Calculated properties

PBEsol gives trigonal NaLiBe2Bi2 (P-3m1) a density of 6.185 g/cm³, a mean distance to the nearest neighbour of 2.716 Å, a lattice constant a of 4.247 Å, a lattice constant c of 8.007 Å and a mean distance from the Bi site to its 3 nearest neighbours of 2.592 Å.